DFT results

Calculations on 4Hb-TaS2 in P63/mmc (-1.5% biaxial strain in the (11-20) plane) with rVV10 yield a density of states within about 0.4 eV of the Fermi level of 0.538 states/eV per atom, an energy relative to the unstrained cell of 3.424 meV/atom and a mean in-plane stress, positive in tension of -1.906 GPa.
Calculations on Rh5Co in P4/mmm (at 6 GPa) with r2SCAN (remark: doubtful) yield a density of states within about 0.4 eV of the Fermi level of 1.223 states/eV per atom.
With AM05, we obtain for Sr2Mg2Au2SiGe3 in C2 a density of states within about 0.4 eV of the Fermi level of 0.235 states/eV per atom.
Calculations on PtPdAgGa in Cmm2 with BEEF-vdW yield a density of states within about 0.4 eV of the Fermi level of 0.300 states/eV per atom.
With PBEsol, we obtain for Ti8Mo2NiPt in I4/mmm (+1.5% biaxial strain in the (100) plane, other dimensions held) a density of states within about 0.4 eV of the Fermi level of 1.331 states/eV per atom, an energy relative to the unstrained cell of 7.261 meV/atom and a mean in-plane stress, positive in tension of 4.840 GPa.
With r2SCAN, we obtain for Ti3Nb3W2Al4 in I4/mmm a density of states within about 0.4 eV of the Fermi level of 0.676 states/eV per atom, a highest zone-centre vibration of the computed cell of 342.4 cm⁻¹ and an energy of mixing from Ti3WAl2 and Nb3WAl2 in the P4/mmm structure of -8.499 meV/atom.
With LDA, we obtain for NbMo3 in Immm a density of states within about 0.4 eV of the Fermi level of 0.562 states/eV per atom.
With MS2, we obtain for HfZr2N3 in P-6m2 a density of states within about 0.4 eV of the Fermi level of 0.257 states/eV per atom.
Calculations on CrNi4 in I4/m with MS2 yield a density of states within about 0.4 eV of the Fermi level of 1.283 states/eV per atom.
With LDA, we obtain for GeTe in P3m1 a density of states within about 0.4 eV of the Fermi level of 0.145 states/eV per atom.
Calculations on Al4N2AsSb in Pmm2 with HSE06 yield a density of states within about 0.4 eV of the Fermi level of 0.156 states/eV per atom.
Calculations on TiIr3 in R-3m with LDA yield a density of states within about 0.4 eV of the Fermi level of 0.685 states/eV per atom.
With r2SCAN, we obtain for Mg3CdB8 in P6/mmm a density of states within about 0.4 eV of the Fermi level of 0.200 states/eV per atom, a highest zone-centre vibration of the computed cell of 765.9 cm⁻¹ and an energy of mixing from MgB2 and CdB2 in the P6/mmm structure of 9.736 meV/atom.
Calculations on CdSnBiSb in Cm with r2SCAN+SOC yield a density of states within about 0.4 eV of the Fermi level of 0.257 states/eV per atom.
Calculations on Au2Ge2BiSb in Pm with r2SCAN yield a density of states within about 0.4 eV of the Fermi level of 0.448 states/eV per atom, a highest zone-centre vibration of the computed cell of 150.2 cm⁻¹ and an energy of mixing from AuGeBi and AuGeSb in the P3m1 structure of 4.898 meV/atom.
Calculations on CoSi2 in Cmce with r2SCAN+SOC yield a density of states within about 0.4 eV of the Fermi level of 0.275 states/eV per atom.
Calculations on CoPdNi2N in P4/mmm with AM05 (remark: not the ground state) yield a density of states within about 0.4 eV of the Fermi level of 1.396 states/eV per atom and a largest spin moment on one atom of 1.407 μB.
Calculations on Ti4VCo in P4/mmm with r2SCAN yield a density of states within about 0.4 eV of the Fermi level of 1.556 states/eV per atom and a highest zone-centre vibration of the computed cell of 283.0 cm⁻¹.
Calculations on 1T-TaTe2 in P-3m1 with SOGGA yield a density of states within about 0.4 eV of the Fermi level of 0.561 states/eV per atom.
With r2SCAN, we obtain for Nb4Pt in Fmmm a density of states within about 0.4 eV of the Fermi level of 0.988 states/eV per atom.
With PBEsol, we obtain for BaMgCdGe2 in F222 a density of states within about 0.4 eV of the Fermi level of 0.363 states/eV per atom, a highest zone-centre vibration of the computed cell of 236.7 cm⁻¹ and an energy of mixing from BaMg2Ge2 and BaCd2Ge2 in the I4/mmm structure of -13.17 meV/atom.
Calculations on Ti6Nb2MoNi3 in Cmmm with HISS yield a density of states within about 0.4 eV of the Fermi level of 0.687 states/eV per atom.
With PBEsol, we obtain for Ti7MnGe4 in C2/m a density of states within about 0.4 eV of the Fermi level of 0.725 states/eV per atom.
Calculations on Cs4BiSb3N4 in Cm with PBEsol yield a density of states within about 0.4 eV of the Fermi level of 0.593 states/eV per atom, a shear modulus (Hill average) of 5.77 GPa, a Young's modulus (Hill average) of 14.75 GPa, a highest zone-centre vibration of the computed cell of 1989 cm⁻¹, an energy of mixing from CsBiN and CsSbN in the C2/m structure of -0.705 meV/atom and a Poisson's ratio (Hill average) of 0.277.
Calculations on bcc Ta with GW (G0W0@PBEsol) yield a density of states within about 0.4 eV of the Fermi level of 1.350 states/eV per atom.
With LDA, we obtain for Ba4Zn3AgGe4 in I-42m a density of states within about 0.4 eV of the Fermi level of 0.371 states/eV per atom.
With WC, we obtain for CuNiBi2In8 in I4/mmm a density of states within about 0.4 eV of the Fermi level of 0.457 states/eV per atom and an energy of mixing from NiBiIn4 and CuBiIn4 in the P4/mmm structure of -0.007 meV/atom.
Calculations on Ti8NbVCo2 in I4/mmm (+1% biaxial strain in the (001) plane) with HSEsol+SOC yield a density of states within about 0.4 eV of the Fermi level of 1.123 states/eV per atom.
With r2SCAN, we obtain for Ni4CuAgAl6 in C2/m (on the lattice of Ti4CuAgAl6) a density of states within about 0.4 eV of the Fermi level of 0.438 states/eV per atom.
With BLYP, we obtain for La2Ir in Pnnm a density of states within about 0.4 eV of the Fermi level of 0.987 states/eV per atom.
With optB88-vdW, we obtain for Nb2VCu2 in Fmmm a density of states within about 0.4 eV of the Fermi level of 0.683 states/eV per atom.
Calculations on Ni9FeSn2 in Immm with rVV10 yield a density of states within about 0.4 eV of the Fermi level of 1.105 states/eV per atom, a spin polarisation near the Fermi level of -20.63 % and a largest spin moment on one atom of 2.737 μB.